{"formula": "GaAgAu2", "sg": "I4/mmm, no. 139", "xc": "DFT-HSE06", "lowest optical phonon at the zone centre (negative if imaginary) [cm⁻¹]": 50.96}